DFT results

BEEF-vdW run on ScTiRh [P4/nmm] finished: density of electronic states g(E) within roughly 0.2 eV on either side of the Fermi level = 1.028 states/eV per atom
HSE03 run on Ni3Si [Pm-3m], +2% uniaxial strain along [110] finished: density of electronic states g(E) within roughly 0.2 eV on either side of the Fermi level = 0.384 states/eV per atom, Fermi velocity averaged over the Fermi surface = 1.969 10⁵ m/s, strain-induced change in total energy = 3.486 meV atom⁻¹, stress along the uniaxial loading direction (positive for tension) = 5.259 GPa